monoclinic ZrO2 (P21/c), Si on Zr's site, neutral, Si relaxed off the site by HSE06 -> shortest Si–O distance among the neighbors of Si and of its initial site 1.64 angstrom, stretching constant k(Si–O) for the nearest O among atoms neighboring Si or its starting site 20.0 eV/Å², Si–O distance for the 2nd nearest O atom among the neighbors of Si and of its initial site 1.65 angstrom, k_stretch(Si–O) for the 2nd nearest O neighbouring Si or its starting site 18.7 eV/Å², Si–O distance for the 3rd nearest O atom among the neighbors of Si and of its initial site 1.68 angstrom, stretching constant k(Si–O) for the 3rd nearest O among atoms neighboring Si or its starting site 14.5 eV/Å²